First-principles data

r²SCAN fit to orders gives Fe2MoO6 (R3m) (transition: Curie) a Curie-Weiss temperature by the fit to orders of -1675 K.
r²SCAN+U fit to orders gives CrGe₂O₆ (Fdd2) (transition: Curie) a Curie-Weiss temperature by the fit to orders of 228 K.
r²SCAN+U fit to orders predicts that CaCuO2 (I41/amd) (transition: Néel) has a Curie-Weiss temperature by the fit to orders of -111 K.